DFT results

Co4ZrSc5 [Cm, monoclinic] | r²SCAN | D_calc 5.09 g/cm^3 | formation energy ΔEcp relative to the most competing phases 111 meV/atom | atomization energy per atom 4.62 eV/atom | electronic density of states at the Fermi level N(EF) 0.64 per eV per atom